## K2Ni3S4 [Fddd]
GGA-PBE results
density: 3.25 g/cm³
energy above competing phases: -74 meV/atom
cohesive energy: 3.88 eV/atom

## Cs2ReI6 [#225]
r2SCAN+rVV10 results
density: 5.44 g/cm³
cohesive energy: 2.93 eV/atom

## Na2Fe3O6 [#12]
r2SCAN+U+rVV10 results
density: 4.12 g/cm³
energy above competing phases: 55 meV/atom

## KMnBr3 [Pnma]
r2SCAN+rVV10 results
density: 3.98 g/cm³
energy above competing phases: -17 meV/atom
cohesive energy: 3.31 eV/atom
experiment: density = 3.87 g/cm³ (NH4CdCl3 type, powder, X-ray)

## CsRbO [#10]
r²SCAN results
density: 4.05 g/cm³
energy above competing phases: 21 meV/atom
cohesive energy: 2.49 eV/atom

## NaCl3 [#223]
r²SCAN results
density: 2.64 g/cm³
energy above competing phases: 328 meV/atom
cohesive energy: 2.02 eV/atom
states at Fermi level: 0.31 per eV per atom

## Li21Co11O32 [#5]
r2SCAN+U results
density: 4.24 g/cm³
energy above competing phases: 18 meV/atom

## cubic CsSnCl3 [Pm-3m]
r2SCAN+rVV10 results
density: 3.53 g/cm³
energy above competing phases: 27 meV/atom
cohesive energy: 3.33 eV/atom
experiment: CsSnCl3 (monoclinic, P21/c): density = 3.45 g/cm³ (single crystal, directly measured density)

## Cs2KAgF6 double perovskite
GGA-PBE results
density: 4.21 g/cm³
energy above competing phases: -18 meV/atom
cohesive energy: 3.33 eV/atom

## CaNi(SeO3)2 [P21/c]
r2SCAN+U results
density: 4.63 g/cm³

## KFeS2 [#15]
r2SCAN+rVV10 results
density: 2.74 g/cm³
energy above competing phases: -45 meV/atom
cohesive energy: 4.03 eV/atom
experiment: density = 2.66 g/cm³ (X-ray density, X-ray diffraction)

## Y3Th2P4 [#166]
r2SCAN+rVV10 results
density: 6.31 g/cm³
cohesive energy: 5.98 eV/atom
states at Fermi level: 0.488 per eV per atom

## inverse Heusler TiFe2Co
GGA-PBE results
density: 7.43 g/cm³
energy above competing phases: 15 meV/atom
cohesive energy: 5.27 eV/atom
states at Fermi level: 0.52 per eV per atom

## Ni2O(PO4) [#141]
r2SCAN+U results
density: 4.54 g/cm³
states at Fermi level: 0.20 per eV per atom

## LiSr3NbO6 [#167]
r²SCAN results
density: 4.92 g/cm³
energy above competing phases: -13 meV/atom
cohesive energy: 5.78 eV/atom

## Eu2ON [P4/mmm]
r²SCAN results
density: 8.64 g/cm³
cohesive energy: 5.14 eV/atom
states at Fermi level: 1.16 per eV per atom